{"formula": "IrPt2NiSi4", "sg": "Pm", "xc": "r²SCAN", "density of states within about 0.2 eV of the Fermi level [states/eV per atom]": 0.241}
{"formula": "CaBe2Ge2-type SrPt2As2", "xc": "SCAN", "density of states within about 0.2 eV of the Fermi level [states/eV per atom]": 0.563}
{"formula": "TaW2N3", "sg": "Amm2", "case": "+3% biaxial strain in the (100) plane", "xc": "LAK", "density of states within about 0.2 eV of the Fermi level [states/eV per atom]": 0.478}
{"formula": "Ta2S5", "sg": "I4/mmm", "case": "at 3 GPa", "xc": "GGA-PBEsol", "density of states within about 0.2 eV of the Fermi level [states/eV per atom]": 0.401, "enthalpy relative to the Cmmm structure [meV/atom]": 331.8}
{"formula": "NbN", "sg": "P63mc", "xc": "PW91", "density of states within about 0.2 eV of the Fermi level [states/eV per atom]": 0.306, "mean Fermi velocity [10⁵ m/s]": 3.147, "energy relative to the rocksalt structure [meV/atom]": 169.8}
{"formula": "FePtPdNi", "sg": "Cmmm", "xc": "GGA-PBE", "density of states within about 0.2 eV of the Fermi level [states/eV per atom]": 1.039, "spin polarisation near the Fermi level [%]": -52.40, "largest spin moment on one atom [μB]": 3.036}
{"formula": "NaCl-type ScSb", "xc": "r²SCAN+rVV10", "density of states within about 0.2 eV of the Fermi level [states/eV per atom]": 0.147}
{"formula": "Ti4In2CO", "sg": "P-3m1", "case": "-0.5% biaxial strain in the (0001) plane", "xc": "GGA-PBEsol", "density of states within about 0.2 eV of the Fermi level [states/eV per atom]": 0.534, "energy relative to the unstrained cell [meV/atom]": 0.668, "mean in-plane stress, positive in tension [GPa]": -1.292}
{"formula": "ScBN2", "sg": "P4/mmm", "xc": "GGA-PBE", "density of states within about 0.2 eV of the Fermi level [states/eV per atom]": 0.170, "mean Fermi velocity [10⁵ m/s]": 4.584, "shear modulus (Hill average) [GPa]": 124.3, "Young's modulus (Hill average) [GPa]": 309.0, "elastic constant C11 [GPa]": 431.9, "elastic constant C12 [GPa]": 35.47}
{"formula": "PtNi3GeSi3", "sg": "Pm", "xc": "GGA-PBEsol", "density of states within about 0.2 eV of the Fermi level [states/eV per atom]": 0.295}
{"formula": "ordered NbAs0.25P0.75", "sg": "C2", "case": "+1.5% shear strain between [001] and [010]", "xc": "r²SCAN", "remark": "doubtful", "density of states within about 0.2 eV of the Fermi level [states/eV per atom]": 0.104}
{"formula": "CuBiTe2", "sg": "R-3m", "case": "at 6 GPa", "xc": "r²SCAN+rVV10", "density of states within about 0.2 eV of the Fermi level [states/eV per atom]": 0.283, "mean Fermi velocity [10⁵ m/s]": 7.450}
{"formula": "La2MnAlO6", "sg": "P4/mmm", "case": "at 8 GPa", "xc": "GGA-PBEsol", "density of states within about 0.2 eV of the Fermi level [states/eV per atom]": 0.238, "spin polarisation near the Fermi level [%]": -54.60, "largest spin moment on one atom [μB]": 2.640}
{"formula": "211 MAX phase V2AlC", "case": "-1.2% uniaxial strain along [11-20]", "xc": "LAK", "density of states within about 0.2 eV of the Fermi level [states/eV per atom]": 0.516}
{"formula": "RuNi", "sg": "R-3m", "case": "+2% biaxial strain in the (0001) plane", "xc": "r²SCAN", "density of states within about 0.2 eV of the Fermi level [states/eV per atom]": 1.292}
{"formula": "SbBN2", "sg": "P-6m2", "xc": "LDA", "density of states within about 0.2 eV of the Fermi level [states/eV per atom]": 0.476, "mean Fermi velocity [10⁵ m/s]": 5.431}
{"formula": "cubic perovskite BaRuO3", "sg": "Pm-3m", "xc": "GGA-PBE", "density of states within about 0.2 eV of the Fermi level [states/eV per atom]": 0.443, "spin polarisation near the Fermi level [%]": -5.69, "largest spin moment on one atom [μB]": 1.463}
{"formula": "AgCu2AuSn2", "sg": "I4mm", "xc": "optB88-vdW", "density of states within about 0.2 eV of the Fermi level [states/eV per atom]": 0.337}
{"formula": "Ni2PBr", "sg": "P3m1", "xc": "GGA-PBEsol", "density of states within about 0.2 eV of the Fermi level [states/eV per atom]": 0.988, "mean Fermi velocity [10⁵ m/s]": 2.561, "spin polarisation near the Fermi level [%]": -35.83, "largest spin moment on one atom [μB]": 0.503}
{"formula": "Nb2SnMoS8", "case": "nanosheet, +0.8% uniaxial strain along a shortest lattice vector", "xc": "GGA-PBE", "density of states within about 0.2 eV of the Fermi level [states/eV per atom]": 0.404, "energy relative to the unstrained cell [meV/atom]": 0.393, "uniaxial stress, positive in tension [N/m]": 0.504}
{"formula": "EuPdCdCu", "sg": "F-43m", "xc": "rSCAN", "remark": "doubtful", "density of states within about 0.2 eV of the Fermi level [states/eV per atom]": 1.119, "spin polarisation near the Fermi level [%]": 68.42}
{"formula": "In2NP", "sg": "P-6m2", "xc": "r²SCAN+D3(BJ)", "remark": "doubtful", "density of states within about 0.2 eV of the Fermi level [states/eV per atom]": 0.111}
{"formula": "Al2PBi", "sg": "R3m", "xc": "GGA-PBE", "remark": "doubtful", "density of states within about 0.2 eV of the Fermi level [states/eV per atom]": 0.047}
{"formula": "MoGeNi", "sg": "I4mm", "case": "on the lattice of MoGeSi", "xc": "LAK", "density of states within about 0.2 eV of the Fermi level [states/eV per atom]": 1.049, "mean Fermi velocity [10⁵ m/s]": 2.958}